Computed values

| crystal | symmetry | theory | result |
|---|---|---|---|
| Sc3Co2In3 | P-62m | DFT (r2SCAN) | plasma frequency 2.74 eV; rms Fermi velocity 3.26 ×10⁵ m/s; resistivity times mean free path 24.1 ×10⁻¹⁶ Ω m²; lowest plasma frequency 1.98 eV; highest plasma frequency 3.83 eV; resistivity times mean free path along best axis 13.4 ×10⁻¹⁶ Ω m² |
| orthorhombic Ti3MoZn | #63 | DFT (r2SCAN) | plasma frequency 2.56 eV; rms Fermi velocity 2.27 ×10⁵ m/s; resistivity times mean free path 20.1 ×10⁻¹⁶ Ω m²; lowest plasma frequency 2.14 eV; highest plasma frequency 2.85 eV; resistivity times mean free path along best axis 16.9 ×10⁻¹⁶ Ω m² |
| monoclinic Ti3Cu2Ga4 | #12 | DFT (r2SCAN) | plasma frequency 3.09 eV; rms Fermi velocity 3.42 ×10⁵ m/s; resistivity times mean free path 19.0 ×10⁻¹⁶ Ω m²; lowest plasma frequency 2.24 eV; highest plasma frequency 4.25 eV; resistivity times mean free path along best axis 11.5 ×10⁻¹⁶ Ω m² |
| orthorhombic MgFeZn | #74 | DFT (r2SCAN) | plasma frequency 2.58 eV; rms Fermi velocity 2.90 ×10⁵ m/s; resistivity times mean free path 23.1 ×10⁻¹⁶ Ω m²; lowest plasma frequency 2.20 eV; highest plasma frequency 2.76 eV; resistivity times mean free path along best axis 18.1 ×10⁻¹⁶ Ω m² |
| TaMn2Pt3 | P4/mmm | DFT (r2SCAN) | plasma frequency 3.50 eV; rms Fermi velocity 5.71 ×10⁵ m/s; resistivity times mean free path 25.3 ×10⁻¹⁶ Ω m²; lowest plasma frequency 2.44 eV; highest plasma frequency 3.92 eV; resistivity times mean free path along best axis 21.0 ×10⁻¹⁶ Ω m² |
| HfFeSi | P-62m | DFT (r2SCAN) | plasma frequency 1.99 eV; rms Fermi velocity 2.51 ×10⁵ m/s; resistivity times mean free path 34.1 ×10⁻¹⁶ Ω m²; lowest plasma frequency 1.37 eV; highest plasma frequency 2.84 eV; resistivity times mean free path along best axis 17.7 ×10⁻¹⁶ Ω m² |
| rhombohedral LaPdGa2 | #166 | DFT (r2SCAN) | plasma frequency 4.33 eV; rms Fermi velocity 5.96 ×10⁵ m/s; resistivity times mean free path 16.6 ×10⁻¹⁶ Ω m²; lowest plasma frequency 2.59 eV; highest plasma frequency 4.98 eV; resistivity times mean free path along best axis 13.0 ×10⁻¹⁶ Ω m² |
| cubic ScMgIrCu | #216 | DFT (r2SCAN) | plasma frequency 5.58 eV; rms Fermi velocity 6.10 ×10⁵ m/s; resistivity times mean free path 10.5 ×10⁻¹⁶ Ω m² |
| hexagonal LaPd3PtB | #191 | DFT (r2SCAN) | plasma frequency 3.77 eV; rms Fermi velocity 5.70 ×10⁵ m/s; resistivity times mean free path 21.7 ×10⁻¹⁶ Ω m²; lowest plasma frequency 2.19 eV; highest plasma frequency 5.74 eV; resistivity times mean free path along best axis 10.3 ×10⁻¹⁶ Ω m² |
| hexagonal Ti2GeN | #194 | DFT (r2SCAN) | plasma frequency 5.19 eV; rms Fermi velocity 5.16 ×10⁵ m/s; resistivity times mean free path 10.4 ×10⁻¹⁶ Ω m²; lowest plasma frequency 3.42 eV; highest plasma frequency 5.87 eV; resistivity times mean free path along best axis 8.40 ×10⁻¹⁶ Ω m² |
| La3GeS2 | P-3m1 | r2SCAN+rVV10 | plasma frequency 3.12 eV; rms Fermi velocity 5.09 ×10⁵ m/s; resistivity times mean free path 26.6 ×10⁻¹⁶ Ω m²; lowest plasma frequency 2.95 eV; highest plasma frequency 3.20 eV; resistivity times mean free path along best axis 25.8 ×10⁻¹⁶ Ω m² |
| Mg6CuIn2 | P-62m | DFT (r2SCAN) | plasma frequency 5.61 eV; rms Fermi velocity 8.33 ×10⁵ m/s; resistivity times mean free path 13.9 ×10⁻¹⁶ Ω m²; lowest plasma frequency 5.07 eV; highest plasma frequency 6.55 eV; resistivity times mean free path along best axis 11.2 ×10⁻¹⁶ Ω m² |
| MgCu4Sn | F-43m | DFT (r2SCAN) | plasma frequency 4.27 eV; rms Fermi velocity 8.34 ×10⁵ m/s; resistivity times mean free path 23.3 ×10⁻¹⁶ Ω m² |
| ScCuAl | P-62m | DFT (r2SCAN) | plasma frequency 3.85 eV; rms Fermi velocity 5.21 ×10⁵ m/s; resistivity times mean free path 18.0 ×10⁻¹⁶ Ω m²; lowest plasma frequency 2.42 eV; highest plasma frequency 5.72 eV; resistivity times mean free path along best axis 8.48 ×10⁻¹⁶ Ω m² |
| tetragonal EuFe4Al8 | #139 | DFT (r2SCAN) | plasma frequency 3.69 eV; rms Fermi velocity 3.69 ×10⁵ m/s; resistivity times mean free path 16.1 ×10⁻¹⁶ Ω m²; lowest plasma frequency 2.98 eV; highest plasma frequency 3.99 eV; resistivity times mean free path along best axis 14.0 ×10⁻¹⁶ Ω m² |
| tetragonal TiFe3Rh4 | #123 | DFT (r2SCAN) | plasma frequency 3.53 eV; rms Fermi velocity 2.60 ×10⁵ m/s; resistivity times mean free path 12.1 ×10⁻¹⁶ Ω m²; lowest plasma frequency 3.02 eV; highest plasma frequency 3.75 eV; resistivity times mean free path along best axis 11.0 ×10⁻¹⁶ Ω m² |
| colusite Cu13Ge3MoS16 | - | DFT (r2SCAN) | plasma frequency 1.34 eV; rms Fermi velocity 1.99 ×10⁵ m/s; resistivity times mean free path 58.0 ×10⁻¹⁶ Ω m² |
| cubic Mg13Al14 | #229 | DFT (r2SCAN) | plasma frequency 7.00 eV; rms Fermi velocity 9.37 ×10⁵ m/s; resistivity times mean free path 10.0 ×10⁻¹⁶ Ω m² |
| orthorhombic La2Pt3Al4Si2 | #65 | DFT (r2SCAN) | plasma frequency 4.58 eV; rms Fermi velocity 6.07 ×10⁵ m/s; resistivity times mean free path 14.8 ×10⁻¹⁶ Ω m²; lowest plasma frequency 3.02 eV; highest plasma frequency 5.33 eV; resistivity times mean free path along best axis 10.8 ×10⁻¹⁶ Ω m² |
| tetragonal La2ZnGa7 | #115 | DFT (r2SCAN) | plasma frequency 4.27 eV; rms Fermi velocity 7.17 ×10⁵ m/s; resistivity times mean free path 20.9 ×10⁻¹⁶ Ω m²; lowest plasma frequency 2.89 eV; highest plasma frequency 4.82 eV; resistivity times mean free path along best axis 17.2 ×10⁻¹⁶ Ω m² |
| NiPd3Al4 | P4/mmm | DFT (r2SCAN) | plasma frequency 7.40 eV; rms Fermi velocity 9.40 ×10⁵ m/s; resistivity times mean free path 8.59 ×10⁻¹⁶ Ω m²; lowest plasma frequency 6.99 eV; highest plasma frequency 7.60 eV; resistivity times mean free path along best axis 8.09 ×10⁻¹⁶ Ω m² |
| orthorhombic La3Mg2Au3In | #38 | DFT (r2SCAN) | plasma frequency 3.15 eV; rms Fermi velocity 3.74 ×10⁵ m/s; resistivity times mean free path 19.8 ×10⁻¹⁶ Ω m²; lowest plasma frequency 2.21 eV; highest plasma frequency 4.24 eV; resistivity times mean free path along best axis 11.4 ×10⁻¹⁶ Ω m² |
| tetragonal Nb2FePd | #123 | DFT (r2SCAN) | plasma frequency 5.12 eV; rms Fermi velocity 4.98 ×10⁵ m/s; resistivity times mean free path 9.82 ×10⁻¹⁶ Ω m²; lowest plasma frequency 4.33 eV; highest plasma frequency 5.47 eV; resistivity times mean free path along best axis 8.58 ×10⁻¹⁶ Ω m² |
| hexagonal Hf4AlC2P | #187 | DFT (r2SCAN) | plasma frequency 3.96 eV; rms Fermi velocity 5.09 ×10⁵ m/s; resistivity times mean free path 16.5 ×10⁻¹⁶ Ω m²; lowest plasma frequency 1.61 eV; highest plasma frequency 4.71 eV; resistivity times mean free path along best axis 11.7 ×10⁻¹⁶ Ω m² |